With r²SCAN, we obtain for tetragonal CaPtGe<sub>2</sub>Si [I4mm] a n(Pt 5d) per atom summed over filled states of 9.0, a centroid of the occupied Pt 5d PDOS (E<sub>F</sub> = 0) of -4.36 eV, a n(Ge 4s) per atom summed over filled states of 1.5, a centroid of the occupied Ge 4s PDOS (E<sub>F</sub> = 0) of -8.58 eV, a n(Ge 4p) per atom summed over filled states of 2.9 and a centroid of the occupied Ge 4p PDOS (E<sub>F</sub> = 0) of -3.97 eV.
Calculations on monoclinic C<sub>3</sub>H<sub>6</sub>N<sub>2</sub>O<sub>4</sub> [P2<sub>1</sub>/c] with r2SCAN+rVV10 yield a n(N 2p) per atom summed over filled states of 2.8 and a barycentre of the filled part of the N 2p band referenced to the valence band edge E<sub>v</sub> of -6.05 eV.
With r²SCAN, we obtain for monoclinic Ag<sub>4</sub>In<sub>5</sub> [C2/m] a n(Ag 4d) per atom summed over filled states of 9.8, a centroid of the occupied Ag 4d PDOS (E<sub>F</sub> = 0) of -5.29 eV, a n(In 5s) per atom summed over filled states of 1.3, a centroid of the occupied In 5s PDOS (E<sub>F</sub> = 0) of -5.13 eV, a n(In 5p) per atom summed over filled states of 2.1 and a centroid of the occupied In 5p PDOS (E<sub>F</sub> = 0) of -3.38 eV.
Calculations on Rb2BiInTe4 [I-42m] with r2SCAN+rVV10 yield a n(Rb 4p) per atom summed over filled states of 6.0, a barycentre of the filled part of the Rb 4p band referenced to the valence band edge E<sub>v</sub> of -11.53 eV, a n(Bi 6s) per atom summed over filled states of 2.0, a barycentre of the filled part of the Bi 6s band referenced to the valence band edge E<sub>v</sub> of -11.01 eV, a n(Bi 6p) per atom summed over filled states of 2.5 and a n(In 5s) per atom summed over filled states of 1.1.
Calculations on rhombohedral KPO<sub>2</sub>NH [R-3] with r²SCAN yield a n(K 3p) per atom summed over filled states of 6.0, a barycentre of the filled part of the K 3p band referenced to the valence band edge E<sub>v</sub> of -10.95 eV, a n(P 3p) per atom summed over filled states of 1.3, a barycentre of the filled part of the P 3p band referenced to the valence band edge E<sub>v</sub> of -5.10 eV, a n(O 2p) per atom summed over filled states of 5.1 and a barycentre of the filled part of the O 2p band referenced to the valence band edge E<sub>v</sub> of -1.90 eV.
With r²SCAN, we obtain for orthorhombic Mg<sub>2</sub>GaVN<sub>4</sub> [Pmn2<sub>1</sub>] a n(Ga 4s) per atom summed over filled states of 0.8, a barycentre of the filled part of the Ga 4s band referenced to the valence band edge E<sub>v</sub> of -8.14 eV, a n(Ga 4p) per atom summed over filled states of 0.9, a barycentre of the filled part of the Ga 4p band referenced to the valence band edge E<sub>v</sub> of -3.24 eV, a n(V 3d) per atom summed over filled states of 3.1 and a barycentre of the filled part of the V 3d band referenced to the valence band edge E<sub>v</sub> of -2.70 eV.
Calculations on orthorhombic C<sub>6</sub>H<sub>8</sub>MnN<sub>10</sub>O<sub>2</sub> [Aea2] with r2SCAN+rVV10 yield a n(N 2p) per atom summed over filled states of 3.1, a barycentre of the filled part of the N 2p band referenced to the valence band edge E<sub>v</sub> of -5.24 eV, a n(H 1s) per atom summed over filled states of 0.6 and a barycentre of the filled part of the H 1s band referenced to the valence band edge E<sub>v</sub> of -6.62 eV.
With r²SCAN, we obtain for tetragonal MgAg<sub>2</sub>Ga [P4/mmm] a n(Ag 4d) per atom summed over filled states of 9.8, a centroid of the occupied Ag 4d PDOS (E<sub>F</sub> = 0) of -5.45 eV, a n(Ga 4s) per atom summed over filled states of 1.5, a centroid of the occupied Ga 4s PDOS (E<sub>F</sub> = 0) of -6.03 eV, a n(Ga 4p) per atom summed over filled states of 2.6 and a centroid of the occupied Ga 4p PDOS (E<sub>F</sub> = 0) of -3.38 eV.